First-principles data

Q: What does DFT-LDA give for the (111) surface plane of Cu3Au-type PtNi₃ (4.2 Å thick film)?
A: The density of states within about 0.2 eV of the Fermi level is 2.005 states/eV per atom, the spin polarisation near the Fermi level is -74.60 % and the largest spin moment on one atom is 0.728 μB.

Q: What does GGA-PBE give for the (001) surface plane of TiMoSi₄ in P2/c, no. 13 (11.8 Å thick film)?
A: The density of states within about 0.2 eV of the Fermi level is 0.472 states/eV per atom.

Task: estimate the r2SCAN+SOC result for a film, in (11-20) orientation, of ordered Hf₀.₅Zr₀.₅ (approximately 10 Å thick, with Ga on the outermost Hf sites).
Answer: density of states within about 0.2 eV of the Fermi level 1.169 states/eV per atom

Task: estimate the GGA-PBE result for the (100) surface plane of NiPdGe₂ in Pmn2₁, no. 31 (5.3 Å thick film).
Answer: density of states within about 0.2 eV of the Fermi level 0.430 states/eV per atom

Task: estimate the DFT-LDA result for a two-dimensional crystal of ordered MoS₀.₇₅Te₁.₂₅ in Pm, no. 6 (1L nanosheet).
Answer: density of states within about 0.2 eV of the Fermi level 0.348 states/eV per atom

Task: estimate the PBEsol+D3(BJ) result for a film, in (11-20) orientation, of LaGa₂ (approximately 8 Å thick, with Si on the outermost Ga sites) (remark: doubtful).
Answer: density of states within about 0.2 eV of the Fermi level 0.511 states/eV per atom

Q: What does r²SCAN give for the (010) surface plane of W₃Re in Immm, no. 71 (4.4 Å thick film)?
A: The density of states within about 0.2 eV of the Fermi level is 0.736 states/eV per atom.

Task: estimate the SCAN result for TaV in Cmmm, no. 65.
Answer: density of states within about 0.2 eV of the Fermi level 1.688 states/eV per atom and mean Fermi velocity 4.043 10⁵ m/s

Task: estimate the r²SCAN result for the (010) surface plane of CoNiSi₂ in Pmc2₁, no. 26 (11.5 Å thick film).
Answer: density of states within about 0.2 eV of the Fermi level 0.405 states/eV per atom

Task: estimate the GGA-PBEsol result for Ba₃LaAs₂ in Immm, no. 71.
Answer: density of states within about 0.2 eV of the Fermi level 0.839 states/eV per atom

Q: What does GGA-PBE give for a film, in (100) orientation, of IrCo₂Ni (~10 Å thick ({100} of the parent tetragonal lattice))?
A: The density of states within about 0.2 eV of the Fermi level is 1.295 states/eV per atom, the spin polarisation near the Fermi level is -36.20 % and the largest spin moment on one atom is 1.963 μB.

Task: estimate the GGA-PBE result for RuNiGe2 in P4/mmm.
Answer: density of states within about 0.2 eV of the Fermi level 0.497 states/eV per atom and mean Fermi velocity 4.297 10⁵ m/s

Task: estimate the GGA-PBEsol result for FeNiB2 in P21/m.
Answer: density of states within about 0.2 eV of the Fermi level 0.401 states/eV per atom

Task: estimate the r2SCAN+D3(BJ) result for NbWS₂Te₂ in Cm, no. 8.
Answer: density of states within about 0.2 eV of the Fermi level 0.606 states/eV per atom

Q: What does revPBE give for the (010) surface plane of Mo₃Al in Immm, no. 71 (6.6 Å thick film)?
A: The density of states within about 0.2 eV of the Fermi level is 0.903 states/eV per atom.

Task: estimate the GGA-PBEsol result for hcp Rh in P63/mmc.
Answer: density of states within about 0.2 eV of the Fermi level 1.627 states/eV per atom

Task: estimate the DFT-LDA result for the (0001) surface plane of gray antimony (Sb) (11.1 Å thick film) (remark: doubtful).
Answer: density of states within about 0.2 eV of the Fermi level 0.079 states/eV per atom

Task: estimate the rev-vdW-DF2 result for the (110) surface of Hf4NbC5 in I4/mmm (6.9 Å film).
Answer: density of states within about 0.2 eV of the Fermi level 0.155 states/eV per atom

Q: What does GGA-PBE give for the (010) surface of C54 TiSi2 in Fddd (10.3 Å film)?
A: The density of states within about 0.2 eV of the Fermi level is 0.542 states/eV per atom.

Task: estimate the GGA-PBE result for ordered W₀.₈Mo₀.₂ in R-3m, no. 166.
Answer: density of states within about 0.2 eV of the Fermi level 0.490 states/eV per atom

Q: What does GGA-PBEsol give for the (001) surface plane of Ti₂NbN₃ in I4/mmm, no. 139 (12.8 Å thick film)?
A: The density of states within about 0.2 eV of the Fermi level is 0.492 states/eV per atom.

Q: What does GGA-PBEsol give for a (010) film of Ta2O5 (about 13 Å thick, with S for the outermost O)?
A: The density of states within about 0.2 eV of the Fermi level is 0.279 states/eV per atom.

Task: estimate the r²SCAN result for the (101) surface plane of Ni₂TlS₂ in I4/mmm, no. 139 (7.1 Å thick film).
Answer: density of states within about 0.2 eV of the Fermi level 0.856 states/eV per atom

Q: What does revPBE+D3(BJ) give for AuCuCd₂Pb₂ in F222, no. 22 (remark: doubtful)?
A: The density of states within about 0.2 eV of the Fermi level is 0.347 states/eV per atom.